DFT results

Within r2SCAN, a Ga atom (bonded to 4 O; 3.07 Å from the defect) at an O vacancy holding two H (charge 0; as two H on metals; the missing O was bonded to 4 Ga; nearest metals Ga at 1.6 Å, Ga at 2.1 Å, Ga at 2.3 Å, Ga at 2.3 Å and Ga at 3.2 Å) in a-InGaO (In:Ga = 1:2) (remark: not checked against measurements; a learned potential made the glass; with the core hole its sign may differ) is found to have an initial-state Ga 1s binding energy relative to the average for gallium in the defect-free film of -0.38 eV and an initial-state ΔBE(Ga 1s) vs. the same atom without the defect of -0.41 eV.
A Ga atom (bonded to 4 O; to 5 O without the defect; 3.24 Å from the defect) at interstitial H (charge -1; as H on metal; nearest metals In at 1.8 Å, Zn at 1.9 Å, Zn at 1.9 Å, Zn at 2.3 Å and Ga at 3.2 Å) in amorphous InGaZnO_x (In/Ga/Zn molar ratio 2/1/1) was studied in r2SCAN (remark: not checked against measurements; a learned potential made the glass; usually not the lowest form at this charge; without the cell's charged background, about 0.2 eV higher per unit of positive charge; with the core hole its sign may differ), where its initial-state Ga 1s binding energy relative to the average for gallium in the defect-free film equals -0.22 eV and its initial-state ΔBE(Ga 1s) vs. the same atom without the defect equals 0.17 eV.
A Ga atom (bonded to 4 O; 2.94 Å from the defect) at an O vacancy (charge +2; the missing O was bonded to 2 In, 1 Ga and 1 Zn; nearest metals In at 2.3 Å, In at 2.3 Å, Zn at 2.5 Å, Ga at 2.9 Å and In at 3.3 Å) in amorphous InGaZnO_x (In/Ga/Zn molar ratio 5/1/3) was studied in r2SCAN (remark: not checked against measurements; a learned potential made the glass; the structure isn't a minimum in HSE06; includes a lasting rearrangement of the glass; without the cell's charged background, about 0.2 eV higher per unit of positive charge; with the core hole its sign may differ), where its initial-state Ga 1s binding energy relative to the average for gallium in the defect-free film equals 0.27 eV and its initial-state ΔBE(Ga 1s) vs. the same atom without the defect equals 0.08 eV.
A Ga atom (neighbours O at 1.88, 1.91 and 1.96 Å; H at 1.67 and 1.77 Å; nearest metal Zn at 3.04 Å; 1.67 Å from the defect) at an O vacancy holding two H (charge 0; as two H on metals; the missing O was bonded to 3 In and 1 Ga; nearest metals Ga at 1.7 Å, In at 2.1 Å, In at 2.3 Å, In at 2.6 Å and Zn at 3.4 Å) in InGaZnO4 with an amorphous structure was studied in r2SCAN (remark: not checked against measurements; a learned potential made the glass; with the core hole its sign may differ), where its initial-state Ga 1s binding energy relative to the average for gallium in the defect-free film equals 0.62 eV and its initial-state ΔBE(Ga 1s) vs. the same atom without the defect equals 0.30 eV.